Computed values

formula  space group  case  functional  remark  result
diamond cubic silicon  Fd-3m, No. 227  hydrogen-selenium pair (H_i–Se_Si), net spin 0 μB at charge +1 and 1 μB at charge 0  HSE06 hybrid DFT  depends on the cell's size; such barriers missed their lab check, and real ones can be far lower  electron capture barrier from Marcus theory (initial charge state +1) 0.00 eV
gas-phase reaction TiMe(NMe2)3 → Ti(NMe2)3 + Me  -  -  ωB97M-V//PBE0-D3(BJ)  -  BDE_298 265.1 kJ mol⁻¹; ΔGr at 298 K and 1 bar 218 kJ mol⁻¹; ΔGr at 500 K and 1 bar 186 kJ mol⁻¹; ΔGr at 700 K and 1 bar 155 kJ mol⁻¹
reaction MoH2Cp2* → MoHCp2* + H* on Si-terminated Mo3Si(110)  -  -  harmonic transition-state theory on optB88-vdW//rev-vdW-DF2  the same calculation in rev-vdW-DF2 missed its lab check on barriers  log10 of the rate constant of the forward reaction in s⁻¹ at 200 °C 10.1; log10 of the rate constant of the forward reaction in s⁻¹ at 300 °C 10.8; log10 of the rate constant of the forward reaction in s⁻¹ at 400 °C 11.3; log10(k_rev/s⁻¹) at 300 °C, per site at unit coverages 11.1; reactive sticking coefficient at 300 °C (log10) 0.0
the gas-phase dissociative ionization e⁻ + Ir(CO) → Ir + CO⁺ + 2 e⁻  -  -  B2GP-PLYP-D3(BJ)//ωB97X-D3(BJ)  not checked against measurements  thermochemical onset at 0 K 16.95 eV